DFT results

GaZrSbO6 [P4_2nm]; DFT (r2SCAN); m*_DOS (electrons): 0.47 m_0; effective conduction band density of states (300 K): 8e+18 cm^-3; energy separation to the next conduction band: 0.02 eV; effective mass (holes): 1.8 m_0; m*_DOS,h: 1.8 m_0; N_V (300 K): 5.9e+19 cm^-3
Ba2BeO3 [Cmce]; DFT (r2SCAN); m*_DOS (electrons): 1.6 m_0; effective conduction band density of states (300 K): 5.1e+19 cm^-3; energy separation to the next conduction band: 0.00 eV; effective mass (holes): 2.0 m_0; m*_DOS,h: 4.3 m_0; N_V (300 K): 2.2e+20 cm^-3
TlAg2RuCl8 [P2/m]; r2SCAN+rVV10; m*_DOS (electrons): 12 m_0; effective conduction band density of states (300 K): 1e+21 cm^-3; splitting between the lowest CB and the next like-spin CB: 0.13 eV; effective mass (holes): 1.5 m_0; m*_DOS,h: 2.3 m_0; N_V (300 K): 9e+19 cm^-3
calcium astatide (CaAt2) [P-3m1]; r2SCAN+rVV10; m*_DOS (electrons): 2.2 m_0; effective conduction band density of states (300 K): 8.4e+19 cm^-3; energy separation to the next conduction band: 0.90 eV; effective mass (holes): 0.75 m_0; m*_DOS,h: 0.91 m_0; N_V (300 K): 2.2e+19 cm^-3
C11H10N2 [P-1]; r2SCAN+rVV10; m*_DOS (electrons): 6.7 m_0; effective conduction band density of states (300 K): 4.4e+20 cm^-3; energy separation to the next conduction band: 0.13 eV; effective mass (holes): 4.2 m_0; m*_DOS,h: 7.8 m_0; N_V (300 K): 5.5e+20 cm^-3
rubidium metaarsenite (RbAsO2) [Pbcm]; DFT (r2SCAN); m*_DOS (electrons): 8.4 m_0; effective conduction band density of states (300 K): 6.1e+20 cm^-3; energy separation to the next conduction band: 0.00 eV; effective mass (holes): 5.1 m_0; m*_DOS,h: 8.9 m_0; N_V (300 K): 6.6e+20 cm^-3
K2BaOsO4 [I-4m2]; DFT (r2SCAN); m*_DOS (electrons): 0.83 m_0; effective conduction band density of states (300 K): 1.9e+19 cm^-3; splitting between the lowest CB and the next like-spin CB: 3.29 eV; separation between the spin-up and spin-down conduction band minima: 0.58 eV; effective mass (holes): 14 m_0; m*_DOS,h: 14 m_0
Cs2Al(NO3)5 [P3_121]; DFT (r2SCAN); m*_DOS (electrons): 11 m_0; effective conduction band density of states (300 K): 9e+20 cm^-3; energy separation to the next conduction band: 0.00 eV; m*_DOS,h: 23 m_0; N_V (300 K): 2.7e+21 cm^-3; splitting of the top two valence bands: 0.00 eV
Fr3Sn2Br7 [I4/mmm]; r2SCAN+rVV10; m*_DOS (electrons): 0.79 m_0; effective conduction band density of states (300 K): 1.8e+19 cm^-3; energy separation to the next conduction band: 0.00 eV; effective mass (holes): 0.15 m_0; m*_DOS,h: 0.43 m_0; N_V (300 K): 7e+18 cm^-3
CdZn2O3 [Cc]; DFT (r2SCAN); m*_DOS (electrons): 0.13 m_0; effective conduction band density of states (300 K): 1.1e+18 cm^-3; energy separation to the next conduction band: 4.54 eV; effective mass (holes): 1.7 m_0; m*_DOS,h: 2.9 m_0; N_V (300 K): 1.3e+20 cm^-3
Nd4Zr3O12 [P-1]; DFT (r2SCAN); m*_DOS (electrons): 2.5 m_0; effective conduction band density of states (300 K): 9.7e+19 cm^-3; energy separation to the next conduction band: 0.39 eV; effective mass (holes): 5.8 m_0; m*_DOS,h: 11 m_0; N_V (300 K): 8.8e+20 cm^-3
Li2MnCrF6 [P1]; r2SCAN+U; m*_DOS (electrons): 11 m_0; effective conduction band density of states (300 K): 9.1e+20 cm^-3; splitting between the lowest CB and the next like-spin CB: 0.55 eV; separation between the spin-up and spin-down conduction band minima: 0.20 eV; effective mass (holes): 14 m_0; m*_DOS,h: 10 m_0
KCaCrBr6 [P-31c]; r2SCAN+U+rVV10; m*_DOS (electrons): 13 m_0; effective conduction band density of states (300 K): 1.2e+21 cm^-3; splitting between the lowest CB and the next like-spin CB: 0.00 eV; separation between the spin-up and spin-down conduction band minima: 1.54 eV; effective mass (holes): 9.4 m_0; m*_DOS,h: 11 m_0
BaFe4Sb2O12 [I4/m]; r2SCAN+U; m*_DOS (electrons): 9.9 m_0; effective conduction band density of states (300 K): 7.8e+20 cm^-3; splitting between the lowest CB and the next like-spin CB: 0.03 eV; effective mass (holes): 5.6 m_0; m*_DOS,h: 5.0 m_0; N_V (300 K): 2.8e+20 cm^-3
InGaBr4 [P2/c]; r2SCAN+rVV10; m*_DOS (electrons): 1.1 m_0; effective conduction band density of states (300 K): 2.8e+19 cm^-3; energy separation to the next conduction band: 0.07 eV; effective mass (holes): 2.1 m_0; m*_DOS,h: 2.1 m_0; N_V (300 K): 7.6e+19 cm^-3
C18H18Cu3N18Na2O6 [P-1]; r2SCAN+rVV10; m*_DOS (electrons): 10 m_0; effective conduction band density of states (300 K): 8.1e+20 cm^-3; splitting between the lowest CB and the next like-spin CB: 0.00 eV; separation between the spin-up and spin-down conduction band minima: 1.07 eV; effective mass (holes): 7.0 m_0; m_h* (∥ layers): 10 m_0
PbNpBr6 [R-3]; r2SCAN+rVV10; m*_DOS (electrons): 5.6 m_0; effective conduction band density of states (300 K): 3.3e+20 cm^-3; splitting between the lowest CB and the next like-spin CB: 0.01 eV; separation between the spin-up and spin-down conduction band minima: 0.70 eV; effective mass (holes): 2.9 m_0; m*_DOS,h: 3.5 m_0
MoSeCl3 [C2/c]; r2SCAN+U+rVV10; m*_DOS (electrons): 14 m_0; effective conduction band density of states (300 K): 1.3e+21 cm^-3; splitting between the lowest CB and the next like-spin CB: 0.00 eV; effective mass (holes): 9.5 m_0; m*_DOS,h: 7.5 m_0; N_V (300 K): 5.2e+20 cm^-3
PbNb(PO4)2 [C2/m]; DFT (r2SCAN); m*_DOS (electrons): 4.3 m_0; effective conduction band density of states (300 K): 2.2e+20 cm^-3; splitting between the lowest CB and the next like-spin CB: 0.14 eV; effective mass (holes): 16 m_0; m*_DOS,h: 15 m_0; N_V (300 K): 1.4e+21 cm^-3
RbTl2UBr6 [R3]; r2SCAN+U; m*_DOS (electrons): 5.1 m_0; effective conduction band density of states (300 K): 2.9e+20 cm^-3; splitting between the lowest CB and the next like-spin CB: 0.03 eV; separation between the spin-up and spin-down conduction band minima: 0.12 eV; m*_DOS,h: 17 m_0; N_V (300 K): 1.8e+21 cm^-3
RbAlBr4 [Pnma]; r2SCAN+rVV10; m*_DOS (electrons): 0.37 m_0; effective conduction band density of states (300 K): 5.7e+18 cm^-3; energy separation to the next conduction band: 0.44 eV; effective mass (holes): 3.4 m_0; m*_DOS,h: 7.6 m_0; N_V (300 K): 5.3e+20 cm^-3
C3H10Br3HgN [P2_1/c]; r2SCAN+rVV10; m*_DOS (electrons): 0.82 m_0; effective conduction band density of states (300 K): 1.9e+19 cm^-3; energy separation to the next conduction band: 0.20 eV; effective mass (holes): 3.3 m_0; m*_DOS,h: 4.4 m_0; N_V (300 K): 2.3e+20 cm^-3
tetragonal RbCrF3 perovskite; r2SCAN+U; m*_DOS (electrons): 5.4 m_0; effective conduction band density of states (300 K): 3.2e+20 cm^-3; splitting between the lowest CB and the next like-spin CB: 0.02 eV; effective mass (holes): 6.6 m_0; m*_DOS,h: 14 m_0; N_V (300 K): 1.3e+21 cm^-3
C13H11ClO3 [P21]; r2SCAN+rVV10; m*_DOS (electrons): 6.8 m_0; effective conduction band density of states (300 K): 4.4e+20 cm^-3; energy separation to the next conduction band: 0.00 eV; effective mass (holes): 12 m_0; m*_DOS,h: 8.5 m_0; N_V (300 K): 6.2e+20 cm^-3
PbCd(BO3)2 [R-3]; DFT (r2SCAN); m*_DOS (electrons): 0.57 m_0; effective conduction band density of states (300 K): 1.1e+19 cm^-3; energy separation to the next conduction band: 4.05 eV; effective mass (holes): 1.6 m_0; m*_DOS,h: 5.1 m_0; N_V (300 K): 2.9e+20 cm^-3
Cu2MgSn3S8 [R-3m]; DFT (r2SCAN); m*_DOS (electrons): 0.19 m_0; effective conduction band density of states (300 K): 2.1e+18 cm^-3; energy separation to the next conduction band: 0.03 eV; effective mass (holes): 1.1 m_0; m*_DOS,h: 6.1 m_0; N_V (300 K): 3.8e+20 cm^-3
K3YU2Te6 [C2/m]; r2SCAN+rVV10; m*_DOS (electrons): 0.75 m_0; effective conduction band density of states (300 K): 1.6e+19 cm^-3; splitting between the lowest CB and the next like-spin CB: 0.23 eV; separation between the spin-up and spin-down conduction band minima: 0.31 eV; effective mass (holes): 6.8 m_0; m*_DOS,h: 8.8 m_0
NaPtF5 [C2/c]; DFT (r2SCAN); m*_DOS (electrons): 6.6 m_0; effective conduction band density of states (300 K): 4.3e+20 cm^-3; energy separation to the next conduction band: 1.99 eV; effective mass (holes): 9.0 m_0; m*_DOS,h: 7.7 m_0; N_V (300 K): 5.4e+20 cm^-3
Cd2CoBr6 [P-31m]; r2SCAN+U+rVV10; m*_DOS (electrons): 2.7 m_0; effective conduction band density of states (300 K): 1.1e+20 cm^-3; splitting between the lowest CB and the next like-spin CB: 0.66 eV; effective mass (holes): 4.4 m_0; m*_DOS,h: 13 m_0; N_V (300 K): 1.2e+21 cm^-3
FrLiSnF6 [P312]; DFT (r2SCAN); m*_DOS (electrons): 0.64 m_0; effective conduction band density of states (300 K): 1.3e+19 cm^-3; energy separation to the next conduction band: 2.47 eV; effective mass (holes): 3.6 m_0; m*_DOS,h: 6.5 m_0; N_V (300 K): 4.2e+20 cm^-3
Ag3HfF7 [Cm]; DFT (r2SCAN); m*_DOS (electrons): 0.66 m_0; effective conduction band density of states (300 K): 1.4e+19 cm^-3; energy separation to the next conduction band: 3.52 eV; effective mass (holes): 12 m_0; m*_DOS,h: 22 m_0; N_V (300 K): 2.6e+21 cm^-3
AgScSe2 [Cm]; DFT (r2SCAN); m*_DOS (electrons): 1.6 m_0; effective conduction band density of states (300 K): 5.3e+19 cm^-3; energy separation to the next conduction band: 0.00 eV; effective mass (holes): 0.50 m_0; m*_DOS,h: 1.0 m_0; N_V (300 K): 2.6e+19 cm^-3